{"compound": "Ca₂Ni₂Ge", "system": "(100) surface slab, approximately 9 Å thick, indexed in the ordered unit cell, with Li on the outermost Ca sites", "method": "vdW-DF-cx", "WF [eV]": 3.1}
{"compound": "Ti4P3", "space_group": "I-43d", "system": "neutral Ti interstitial, 28-atom cell", "method": "vdW-DF-C09", "mean density of states in a window of roughly ±0.4 eV centred on EF [states/eV per atom]": 0.669}